DFT results

formula & symmetry & system & theory & remark & result & measured \\
\hline
alpha-cristobalite SiO2 & P4_12_12 & cadmium-for-silicon substitution (Cd_Si), on 1 of 8 sublattice sites & r²SCAN & - & net spin magnetisation per cell 2 μB; maximum site-projected spin moment 0.493 μB & - \\
Cu3 Pt1 Zn1 & C2/m & - & HSEsol & - & near-Fermi-level density of states (DOS, window half-width ≈ 0.2 eV) 0.224 states/eV per atom & - \\
SnGe3SeTe3 & Cm & - & r²SCAN & - & cell length a 14.21 Å; lattice parameter b 4.197 Å; unit-cell edge length c 7.864 Å & - \\
Cd2Hg4Se3Te3 & Cm & neutral Te vacancy (next to 1 Cd and 3 Hg), 36-atom cell, from the pure elements & PET-MAD-S 1.6 (machine-learned potential) & - & formation enthalpy 1.62 eV & - \\
TiPdZn2 & F-43m & (110) surface, 10.8 Å film & optB88-vdW & - & near-Fermi-level density of states (DOS, window half-width ≈ 0.2 eV) 0.654 states/eV per atom & - \\
Ce1 Ga2 Lu1 O6 & R32 & - & r²SCAN & doubtful: it includes the strain energy of another functional's geometry & formation energy per atom -2.92 eV atom⁻¹ & - \\
Co4 Cu1 Ni6 Pt3 & P1 & - & GGA-PBEsol & - & net spin moment 0.84 μ_B/atom & - \\
Br3 Rh1 & C2/m & atomically thin sheet, thickness of 2 layers & rVV10 & - & E_vac − E_VBM 6.16 eV & - \\
t-ZrO2 & - & - & HSE & - & theoretical band gap 5.74 eV & band gap 5.8 eV (tetragonal) \\
Ti3Sb & I4/mcm & (101) surface, 4.6 Å film & LDA & doubtful: it includes the strain energy of another functional's geometry & surface energy 1.69 J m⁻² & - \\
As2 In1 Sr2 & Cc & - & HSE & - & near-Fermi-level density of states (DOS, window half-width ≈ 0.4 eV) 0.205 states/eV per atom & - \\
Al1 Ga1 Sc1 Zn1 & Pmmm & neutral carbon in an interstitial position (C_i), 32-site supercell & HSE & - & near-Fermi-level density of states (DOS, window half-width ≈ 0.4 eV) 0.249 states/eV per atom & - \\
Ba1 Cu4 P2 & C2/m & (110) face, d_slab = 7.6 Å & HSE & doubtful: it includes the strain energy of another functional's geometry & surface energy 0.74 J m⁻² & - \\
In4 Nb1 O16 Ta3 & C2 & - & GGA-PBEsol & - & atomic volume 12.1 Å³/atom & - \\
In1 Ir2 Si1 Sr2 & P4mm & hafnium-for-strontium substitution (Hf_Sr) (9-fold site), on 1 of 8 sublattice sites & r²SCAN & - & near-Fermi-level density of states (DOS, window half-width ≈ 0.4 eV) 0.486 states/eV per atom & - \\
C1 Cr3 N1 & Cmcm & (110) face, d_slab = 7.9 Å & r²SCAN & - & nearest-neighbor distance averaged over all atoms 1.916 Å; distance between the top and bottom atomic planes of the slab 6.716 Å; minimum interatomic distance 1.844 Å & - \\